Computed values

BaSrHfPbO6 (space group Pmm2) by DFT (PBEsol) → formation enthalpy -2.6 eV per atom
CsRbTiCl6 (space group F-43m) by SevenNet-0 (machine-learned potential) → formation enthalpy -1.9 eV per atom